According to r2SCAN meta-GGA, a dilute Ni solute in Hf2CoSi2 [C2/m] has a dissolution energy of nickel of -0.96 eV, a solution enthalpy ΔH_sol of Ni at the solid solubility limit of 0.10 eV and a Ni solute misfit volume ΔV of 0.1 Å^3.